With HSE06 ΔSCF, we obtain for an O atom (bonded to 2 Si at 1.61 to 1.65 Å with an angle of 138°; 2.4 Å from the defect's centre; 0.3 Å into the amorphous SiO2 from the interface) at an O vacancy with added H (charge 0; spin moment 1 μB; 1.1 Å into the Si from the interface) in a stack of model structure 2 for the SiO₂-on-Si(001) system (remark: atoms' shifts narrowly missed their lab check; one small model of the interface; the mean of any spin-split line; the passivant doesn't stay bonded at the defect) a core-level O 1s binding-energy shift (relative to the same atom without the defect) of -0.07 eV.
With LAK ΔSCF on r2SCAN geometries, we obtain for an O atom (of a hydroxyl; neighbours Zn at 1.94 Å (which has 4 O), Zn at 1.95 Å (4 O), In at 2.56 Å (4 O); H at 0.995 Å; 1.0 Å from the defect) at interstitial H (charge -1; as a hydroxyl; nearest metals Zn at 2.4 Å, Zn at 2.4 Å, Zn at 2.4 Å, Zn at 2.9 Å and Zn at 3.0 Å) in a-InGaZnO₄ (remark: a learned potential made the glass; metals trap two of the electrons, and in HSE06 such forms are almost never as stable as charge +1; includes a lasting rearrangement of the glass; without the cell's charged background, about 0.2 eV higher per unit of positive charge) a core-level O 1s binding-energy shift (relative to its element's mean in the defect-free film) of 0.92 eV.
Calculations on Ga-site Bi in β-Ga₂O₃ (No. 12) (charge 0, on the Ga site with 6 O at 1.94 to 2.07 Å, atom: O with 3 Ga at 1.86 to 1.99 Å, 3.1 Å from the defect) with HSE06 ΔSCF on r2SCAN geometries (remark: such values missed their lab check) yield a core-level O 1s binding-energy shift (relative to the same site in the perfect crystal) of 0.27 eV and a core-level O 1s binding-energy shift (relative to the mean over O's sites in the perfect crystal) of 0.40 eV.
Calculations on an O atom (bonded to 2 Hf at 1.98 to 2.19 Å and 1 Ta at 2.09 Å; 3.0 Å from the defect's centre; 2.0 Å into the monoclinic HfO2(001) from the electrode's outer plane) at O on N's site (in the electrode's outer plane) in a stack of m-HfO₂(001) between two TaN(001) contacts with PBEsol ΔSCF on r2SCAN geometries (remark: atoms' shifts narrowly missed their lab check; one small model of the interface; the stack has a lower, rebuilt form; the shift's zero is unsure by a few tenths of an eV) yield a core-level O 1s binding-energy shift (relative to the mean line 3 to 5.5 Å from the metal in the monoclinic HfO2(001) without the defect) of -0.18 eV, an initial-state part of the O 1s shift (relative to the mean line 3 to 5.5 Å from the metal in the monoclinic HfO2(001) without the defect) of -0.10 eV and a final-state (screening) part of the O 1s shift (relative to the mean line 3 to 5.5 Å from the metal in the monoclinic HfO2(001) without the defect) of -0.08 eV.
With r2SCAN ΔSCF on HSE06 geometries, we obtain for an O atom (bonded to 2 Al at 1.85 to 1.91 Å and 2 Hf at 2.16 to 2.24 Å; 0.2 Å into the amorphous HfO2 from the interface) in a stack of all-amorphous HfO₂-on-Al₂O₃ stack (remark: atoms' shifts narrowly missed their lab check; one small model of the interface) a core-level O 1s binding-energy shift (relative to the mean line inside the amorphous HfO2) of 1.33 eV.
With r2SCAN ΔSCF on r2SCAN+rVV10 geometries, we obtain for an O atom (in a molecule with no bond to the surface; bonded to C and Si; accepting an H bond from O) of intact adsorbed SiMe3(OMe) on amorphous SiO2 with 4.1 OH per nm² (coverage 0.69 per nm²) (remark: not checked against measurements; one small patch, and a learned potential made the glass; the surface is metastable, as it has a lower form) a core-level O 1s binding-energy shift (relative to O bonded to C and Si in gaseous SiMe3(OMe)) of 0.12 eV, an initial-state part of the O 1s shift (relative to O bonded to C and Si in gaseous SiMe3(OMe)) of 1.05 eV and a final-state (screening) part of the O 1s shift (relative to O bonded to C and Si in gaseous SiMe3(OMe)) of -0.93 eV.
Calculations on an added O atom (bonded to 1 H at 0.96 Å and 1 Si at 1.64 Å with an angle of 121°; 0.3 Å into the amorphous SiO2 from the Si/SiO2 interface at the channel's upper face) at a Si dangling bond (backed by two Si and one O) with added OH (charge 0; 0.2 Å into the amorphous SiO2 from the Si/SiO2 interface at the channel's upper face) in a stack of HfO₂ on Si(001) with an interfacial SiO₂ layer with HSE06 ΔSCF (remark: atoms' shifts narrowly missed their lab check; one small model of the interface) yield a core-level O 1s binding-energy shift (relative to the mean line inside the amorphous SiO2 on the channel's upper face without the defect) of -0.57 eV.
Calculations on a surface O atom (bonded to H and 3 Zn; level with the surface's top heavy atom; one of 6 alike) of hydroxylated (0001) surface of wurtzite ZnO with 5.6 bridging OH groups per nm² with PBEsol ΔSCF on r2SCAN+rVV10 geometries (remark: the slab has an unscreened polarization field; the slab's own field lowers the top's lines by roughly 0.2 eV against the substrate's) yield a core-level O 1s binding-energy shift (relative to the substrate's own line) of 1.16 eV.
Calculations on an O atom (neighbours Ga at 1.84 Å (which has 5 O), Ga at 2.09 Å (6 O), In at 2.20 Å (5 O), Ga at 2.25 Å (4 O); 2.43 Å from the defect) at an O vacancy (charge 0; the missing O was bonded to 3 Ga; nearest metals Ga at 1.5 Å, Ga at 1.7 Å, Ga at 2.3 Å, Ga at 3.1 Å and Zn at 3.1 Å) in non-crystalline In–Ga–Zn oxide with [In]:[Ga]:[Zn] = 1:4:1 with LAK ΔSCF on r2SCAN geometries (remark: not checked against measurements; a learned potential made the glass) yield a core-level O 1s binding-energy shift (relative to its element's mean in the defect-free film) of -0.32 eV.
With r2SCAN ΔSCF, we obtain for an O atom (neighbours Ga at 1.89 Å (which has 5 O), Ga at 2.07 Å (5 O), In at 2.09 Å (5 O), In at 2.22 Å (6 O); 3.97 Å from the defect) at an O vacancy (charge +2; the missing O was bonded to 2 In and 1 Ga; nearest metals Ga at 2.1 Å, In at 2.4 Å, In at 2.7 Å, Ga at 3.0 Å and Ga at 3.4 Å) in In-Ga-O in the amorphous phase (In:Ga at. ratio 1:2) (remark: not checked against measurements; a learned potential made the glass; without the cell's charged background, about 0.2 eV higher per unit of positive charge) a core-level O 1s binding-energy shift (relative to its element's mean in the defect-free film) of 0.31 eV.
With PBEsol ΔSCF on r2SCAN+rVV10 geometries, we obtain for an O atom (bonded to N, and to Al of the surface) of intact adsorbed N2O on amorphous Al₂O₃ surface with F at an areal density of 7.2 atoms/nm² (adsorption density 0.90 nm⁻²) (remark: not checked against measurements; one small patch, and a learned potential made the glass; the surface is metastable, as it has a lower form) a core-level O 1s binding-energy shift (relative to O bonded to N in gaseous N2O) of 0.86 eV.
Calculations on an O atom (of a hydroxyl; neighbours In at 2.14 Å (which has 6 O), In at 2.25 Å (6 O), In at 2.27 Å (6 O); H at 0.995 Å; 0.99 Å from the defect) at an O vacancy holding two H (charge +2; as one H on metal and a hydroxyl; the missing O was bonded to 1 In and 2 Ga; nearest metals In at 1.8 Å, Ga at 1.8 Å, Ga at 2.7 Å, Ga at 2.9 Å and Ga at 3.5 Å) in In-Ga-O in the amorphous phase (In:Ga at. ratio 3:1) with LAK ΔSCF on r2SCAN geometries (remark: a learned potential made the glass; without the cell's charged background, about 0.2 eV higher per unit of positive charge) yield a core-level O 1s binding-energy shift (relative to its element's mean in the defect-free film) of 1.45 eV.
With RPBE ΔSCF on r2SCAN+rVV10 geometries, we obtain for an O atom (in OH; bonded to H, and to Al and 2 Ru of the surface; one of 2 alike) of reacted H2O2 (split into 2 × OH (on Al and Ru)) on clean RuAl(110) surface (adsorption density 1.00 nm⁻²) (remark: not checked against measurements; other products may be lower) a core-level O 1s binding-energy shift (relative to O bonded to H and O in gaseous H2O2, after adding the adsorbate-free surface's work function) of -4.05 eV.
With r2SCAN ΔSCF, we obtain for an O atom (neighbours Ga at 1.80 Å (which has 4 O), Zn at 1.89 Å (4 O), Zn at 1.93 Å (4 O); 3.23 Å from the defect) at interstitial H (charge -1; as H on metal; nearest metals Ga at 1.6 Å, Ga at 2.1 Å, Ga at 2.9 Å, Zn at 3.1 Å and Zn at 3.2 Å) in Ga-Zn-O in the amorphous phase (Ga:Zn at. ratio 2:1) (remark: not checked against measurements; a learned potential made the glass; usually not the lowest form at this charge; includes a lasting rearrangement of the glass; without the cell's charged background, about 0.2 eV higher per unit of positive charge) a core-level O 1s binding-energy shift (relative to its element's mean in the defect-free film) of -0.85 eV.
Calculations on an O atom (of a hydroxyl; neighbours In at 2.10 Å (which has 5 O), In at 2.23 Å (5 O), In at 2.30 Å (5 O); H at 0.974 Å; 0.97 Å from the defect) at interstitial H (charge -1; as a hydroxyl; nearest metals In at 2.4 Å, In at 2.7 Å, In at 2.7 Å, In at 2.7 Å and In at 2.8 Å) in In-Zn-O in the amorphous phase (In:Zn at. ratio 5:1) with r2SCAN ΔSCF (remark: a learned potential made the glass; it may ionize in a larger cell; metals trap two of the electrons, and in HSE06 such forms are almost never as stable as charge +1; without the cell's charged background, about 0.2 eV higher per unit of positive charge) yield a core-level O 1s binding-energy shift (relative to its element's mean in the defect-free film) of 1.37 eV.
Calculations on an O atom (of a hydroxyl; neighbours Ga at 1.93 Å (which has 5 O), Zn at 2.05 Å (5 O); H at 0.988 Å; 0.99 Å from the defect) at interstitial H (charge -1; as a hydroxyl; nearest metals Ga at 2.4 Å, Ga at 2.5 Å, Zn at 2.5 Å, Ga at 2.7 Å and Ga at 2.9 Å) in Ga-Zn-O in the amorphous phase (Ga:Zn at. ratio 1:1) with HSE06 ΔSCF on r2SCAN geometries (remark: a learned potential made the glass; metals trap two of the electrons, and in HSE06 such forms are almost never as stable as charge +1; includes a lasting rearrangement of the glass; without the cell's charged background, about 0.2 eV higher per unit of positive charge) yield a core-level O 1s binding-energy shift (relative to its element's mean in the defect-free film) of 1.00 eV.